Simulation summary

gas-phase reaction ZnMe2 + H2O → ZnMe(OH) + CH4 | ωB97M-V//PBE0-D3(BJ) (remark: not checked against measurements; the barrier from the reactants' complex may be much higher) | one-step enthalpic barrier at 298 K, measured from the isolated reactants: 80.1 kJ mol⁻¹ | ΔG‡ (298 K, 1 bar), one step, relative to separated reactants: 116 kJ mol⁻¹ | ΔG‡ (500 K, 1 bar), one step, relative to separated reactants: 142 kJ mol⁻¹ | ΔG‡ (700 K, 1 bar), one step, relative to separated reactants: 166 kJ mol⁻¹
gas-phase reaction CoI2 + H2 → CoHI + HI | ωB97M-V//PBE0-D3(BJ) (remark: not checked against measurements; the saddle lies below the separated products; spin-orbit coupling is treated only roughly; oxidative addition wasn't searched) | one-step enthalpic barrier at 298 K, measured from the isolated reactants: 136.1 kJ mol⁻¹ | ΔG‡ (298 K, 1 bar), one step, relative to separated reactants: 159 kJ mol⁻¹ | ΔG‡ (500 K, 1 bar), one step, relative to separated reactants: 175 kJ mol⁻¹ | ΔG‡ (700 K, 1 bar), one step, relative to separated reactants: 192 kJ mol⁻¹
gas-phase reaction Be(NEtMe)2 → Be(NHMe)(NEtMe) + C2H4 | ωB97M-V//PBE0-D3(BJ) (remark: not checked against measurements) | single-step enthalpy barrier at 298 K: 294.2 kJ mol⁻¹ | Gibbs free energy of activation at 298 K and 1 bar (one step): 291 kJ mol⁻¹ | Gibbs free energy of activation at 500 K and 1 bar (one step): 289 kJ mol⁻¹ | Gibbs free energy of activation at 700 K and 1 bar (one step): 288 kJ mol⁻¹
gas-phase reaction SiCl3OCH(CH2N(CH3)2)(CH3) → CH3N(CH3)CH2C(CH3)O + SiHCl3 | CCSD(T)//PBE0-D3(BJ) (remark: the same calculation in ωB97M-V missed its lab check on main-group barriers) | single-step activation enthalpy at 298 K: 256.5 kJ mol⁻¹
gas-phase reaction GaH2(NHtBu) → GaH2(NH2) + Me2C=CH2 | ωB97M-V//PBE0-D3(BJ) (remark: not checked against measurements) | single-step enthalpy barrier at 298 K: 307.4 kJ mol⁻¹ | Gibbs free energy of activation at 298 K and 1 bar (one step): 305 kJ mol⁻¹ | Gibbs free energy of activation at 500 K and 1 bar (one step): 304 kJ mol⁻¹ | Gibbs free energy of activation at 700 K and 1 bar (one step): 302 kJ mol⁻¹
gas-phase reaction Al(N(CH3)2)(C2H5)2 → AlH(C2H5)2 + CH3NCH2 | r2SCAN+rVV10//PBE0-D3(BJ) (remark: the same calculation in ωB97M-V missed its lab check on main-group barriers; the saddle lies below the separated products) | single-step activation enthalpy at 298 K: 140.8 kJ mol⁻¹
gas-phase reaction SiH2I2 + NH3 → SiH2I(NH2) + HI | ωB97M-V//PBE0-D3(BJ) (remark: not checked against measurements; the barrier from the reactants' complex may be much higher) | one-step enthalpic barrier at 298 K, measured from the isolated reactants: 17.2 kJ mol⁻¹ | ΔG‡ (298 K, 1 bar), one step, relative to separated reactants: 60 kJ mol⁻¹ | ΔG‡ (500 K, 1 bar), one step, relative to separated reactants: 90 kJ mol⁻¹ | ΔG‡ (700 K, 1 bar), one step, relative to separated reactants: 120 kJ mol⁻¹
gas-phase reaction Y(OEt)3 + NH3 → Y(NH2)(OEt)2 + EtOH | r2SCAN-D4//PBE0-D3(BJ) (remark: not checked against measurements; the saddle lies below the separated products; the reactants first form a complex; the barrier from the reactants' complex may be much higher) | one-step enthalpic barrier at 298 K, measured from the isolated reactants: -32.3 kJ mol⁻¹
gas-phase reaction AlEt3 + H2S → AlEt2(SH) + C2H6 | CCSD(T)//PBE0-D3(BJ) (remark: not checked against measurements; the barrier from the reactants' complex may be much higher) | one-step enthalpic barrier at 298 K, measured from the isolated reactants: 12.6 kJ mol⁻¹
gas-phase reaction MoO2Br2 + Si(NH2)4 → MoO2(NHSi(NH2)3)Br + HBr, second reactant: a molecular model of an amino group; surface modeled: silicon nitride | PBE0-D3(BJ)//ωB97X-D3(BJ) (remark: not checked against measurements; the saddle lies below the separated products; another of the model's groups binds in the highest saddle, which may lie too low) | enthalpy of activation at 298 K (singlet pathway, from separated reactants): -17.8 kJ mol⁻¹
the gas-phase reaction SbH2(vinyl) → SbH3 + C2H2 | PBE0-D3(BJ) (remark: not checked against measurements) | single-step enthalpy barrier at 298 K: 299.8 kJ mol⁻¹ | STS − S_reactants at 298 K and 1 bar, single step: 11 J/(mol K)
the gas-phase reaction Te(OiPr)2 + NH3 → Te(NH2)(OiPr) + iPrOH | r2SCAN-D4//PBE0-D3(BJ) (remark: not checked against measurements; the barrier from the reactants' complex may be much higher) | one-step enthalpic barrier at 298 K, measured from the isolated reactants: 64.7 kJ mol⁻¹